* Ca$_{2}$IrCuC [P4/mmm]: PET-OMat-S (machine-learned potential) formation energy -0.2 eV per atom
* ordered PbGeP$_{0.5}$As$_{1.5}$ [C2]: hybrid DFT (HSE06) formation energy 0.1 eV per atom
* Lu$_{2}$AgP$_{2}$O [C2/m]: MACE-MPA-0 (machine-learned potential) formation energy -1.7 eV per atom
* Ti$_{4}$N$_{2}$PSe [P$\bar{6}$m2]: DFT (LDA) (remark: doubtful: it includes the strain energy of another functional's geometry) formation energy -1.7 eV per atom
* MoSi$_{5}$C$_{6}$ [P3m1]: DFT (PBEsol) formation energy -0.1 eV per atom
* Ag$_{2}$CuSbSe$_{4}$ [I$\bar{4}$2m]: BEEF-vdW formation energy -0.1 eV per atom
* W2Al2S3O5 [P1]: DFT (PBEsol) formation energy -1.6 eV per atom
* Pt$_{2}$CuAl [I4/mmm]: DFT (PBEsol) formation energy -0.7 eV per atom
* ordered Ba$_{0.5}$Sr$_{0.5}$Te [R3m]: RPA@r²SCAN formation energy -2.0 eV per atom
* ordered ZnS$_{0.5}$Se$_{0.25}$Te$_{0.25}$ [I$\bar{4}$]: DFT (PBEsol) formation energy -0.7 eV per atom
* NiIn$_{2}$ [P4/mmm]: AM05 formation energy -0.1 eV per atom
* Mg$_{5}$ZnS$_{3}$Se$_{3}$ [R3]: OFR2 formation energy -1.3 eV per atom
* AlBAs$_{2}$ [Pmn2$_{1}$]: PET-OMat-S (machine-learned potential) formation energy -0.1 eV per atom
* HgMg2SSe2 [P3m1]: PET-MAD-S 1.6 (machine-learned potential) formation energy -1.1 eV per atom
* ScTi$_{2}$Zn$_{6}$ [P6/mmm]: DFT (PBEsol) formation energy -0.3 eV per atom
* NbPt$_{3}$ [P6$_{3}$/mmc]: hybrid DFT (HSE06) formation energy -0.8 eV per atom